Computed values

S in P3221, at 3 GPa
functional: B3LYP
calculated Eg^dir: 3.066 eV

WTiC2 in R-3m
functional: DFT (PBEsol)
density of states N(E) averaged over approximately EF ± 0.2 eV: 0.323 states/eV per atom
average band velocity magnitude at EF: 5.820 10⁵ m/s

ordered Ge0.5Si0.5O2 in #216, lattice fixed to that of HfSiO4
functional: PET-OMat-S (machine-learned potential)
remark: without LO-TO splitting
maximum zone-center phonon frequency (no LO-TO splitting): 817 cm-1

ordered Ta0.75Nb0.25As0.75P0.25 in #5, +2.4% (001) biaxial strain
functional: DFT (PBE)
average volume per atom: 18 A^3/atom

CoO3Sc in #99, at a pressure of 3 GPa
functional: DFT (PBE)
total magnetic moment per atom: 0.4 Bohr magnetons per atom

Ba3H7Re in #194
functional: rVV10
remark: doubtful: the gap is so narrow that the bands may be crossed or inverted
calculated Eg^dir: 0.300 eV

BGaNSb in #187
functional: PBE+D3(BJ)
average volume per atom: 20 A^3/atom

NbSe4W in #164
functional: GFN1-xTB (tight binding)
remark: without LO-TO splitting
maximum zone-center phonon frequency (no LO-TO splitting): 303 cm-1

SnGeSi2O8 in Pmmm
functional: MACE-MPA-0 (machine-learned potential)
modulus of rigidity (Hill average): 132.8 GPa
Hill-averaged Young's modulus: 332.0 GPa

GaInO3 in #161
functional: PBE0
calculated band gap: 3.8 eV
measured: GaInO3 (β-Ga2O3 type, C2/m): band gap = 3.3 eV (approximate)

LaLu2O6Y in #6
functional: DFT (PBE)
mean first-shell distance at the Lu site: 2.295 Å

Li3NbO8 in #121
functional: MACE-MPA-0 (machine-learned potential)
incompressibility: 58 GPa